Within BEEF-vdW (VASP, free layers: 2, k points: 12, layers: 5), oxygen adsorbed on Pd(111) strained by +1% is found to have an O adatom adsorption energy (1/4 ML) of -1.18 eV and a work function shift at 1/4 ML coverage of 0.59 eV. the Si/amorphous Ti₀.₅₀Si₀.₅₀ interface (sample 23) with Sn in place of Si at site 2 of layer 1 (neighboring atoms: 3 Ti and 3 Si) was studied in PET-MAD (a learned potential, unrelaxed), where its E_seg relative to the bulk equals -0.292 eV. Within r²SCAN (CP2K, relaxed), fluorine in the -1 charge state moving along the Si(III)-O-Si(IV) bridge (no. 22, bridging angle 141°) at the interface between (111)-oriented silicon and SiO₂ (model A, strained by -2.4%) is found to have a formation energy relative to the equally charged host, with the atom's chemical potential taken in crystalline Si of -3.08 eV and an activation barrier E_a for the diffusion jump of 2.66 eV. Within r²SCAN (VASP), the +3%-strained Al(1 ML)/Ag(111) surface with adsorbed oxygen is found to have an O adatom adsorption energy (1/4 ML) of -4.38 eV, a differential O chemisorption energy (1/4 → 1/2 ML) of -5.14 eV, a work function shift at 1/4 ML coverage of -0.20 eV and a ν_⊥(O) at 1/4 ML of 403 1/cm. Within r²SCAN (our DFT code, on a learned potential's structure, coarse mesh), a Σ3 (110) twist grain boundary in Cu with a vacancy at the loose site is found to have an energy of segregation per defect of -0.151 eV and an E_GB of 1.48 J/m2. Within OrbMol (a learned potential, on PBE0 structures), the insertion channel of the BCl + H₃Ge-Cl reaction is found to have a binding energy of the pre-reaction complex of 8.26 kJ mol⁻¹, an insertion activation energy ΔE‡ of 22.36 kJ mol⁻¹ and an overall reaction energy of -254.06 kJ mol⁻¹. Within r2SCAN, the Si/amorphous Ti₀.₅₀Si₀.₅₀ interface (sample 23) with Sb in place of Si at site 4 of layer 2 (neighboring atoms: 2 Ti and 3 Si) is found to have a dopant-induced volume change of 8.14 Å³, an energy left over after taking out the dopant atom of 7e-05 eV and a magnitude of the volume change remaining once the dopant is removed of 0.040 Å³. the P_Si defect at film site 11 of Si/a-Ti₀.₅₀Si₀.₅₀ interface sample 14 (coordination environment: 8 Ti, 1 Si) was studied in r2SCAN, where its dopant-induced volume change equals -1.52 Å³, its energy left over after taking out the dopant atom equals -0.00031 eV and its magnitude of the volume change remaining once the dopant is removed equals 0.041 Å³. Within LDA (CP2K, on a learned potential's structure), the Mo Σ17(410) grain boundary is found to have a specific grain boundary resistance of 0.788 fΩ m². Within r²SCAN (our DFT code, unrelaxed), the carbon dopant replacing germanium at site 5 of atomic plane 2 (coordinated by 3 Ge and 1 Si) at the interface between Si₀.₅Ge₀.₅ and amorphous Ti₀.₅₀(Si,Ge)0.50, wide sample 9 is found to have an E_seg relative to the bulk of 0.239 eV and an electron barrier height shift of 0.0164 eV. a Σ13(320) grain boundary in Cu with C in hole 2 and S in hole 3 and C for its roomy atom, in a 2-fold cell was studied in PET-MAD (a learned potential), where its energy of segregation per defect equals -0.64 eV and its excess volume equals 0.926 angstrom. O* on Pd_ML/Au(111) after O₂ exposure (1 L, T = 400 K) was studied in PET-MAD (a learned potential), where its differential adsorption energy of atomic oxygen at the coverage reached equals -1.97 eV and its average adsorption energy E_ads per oxygen adatom equals -2.36 eV.